Calculated properties

trigonal TiSi2C2Sn (space group #156) by rev-vdW-DF2 -> net moment 0.04 μB per atom
cubic BiCaNa3Se4 (space group #215) by DFT-PBEsol -> static permittivity 11.3
orthorhombic niobium oxyphosphate (space group #62), uniaxial strain ε = +2% along [100] by DFT-PBEsol (remark: doubtful) -> mean electron mass 0.80 electron masses
Ni6InAs (space group P4/mmm) by rSCAN (remark: doubtful) -> density of states within about 0.2 eV of the Fermi level 0.590 states/eV per atom
tetragonal Si3GeSn2 (space group #119) by GW (G0W0 from PBE) -> calculated smallest direct gap 0.770 eV
awaruite (Ni3Fe), (001) in-plane biaxial strain of +1% by CHGNet 0.3.0 (machine-learned potential) -> energy relative to the unstrained cell 0.657 meV/atom, mean in-plane stress, positive in tension 0.857 GPa
trigonal Ga3PAs2 (space group #156) by DFT (LDA) -> volume 21.5 Å³ per atom
Sr2SnGeF8 (space group P4mm) by PBE0@PBE -> calculated band gap 5.49 eV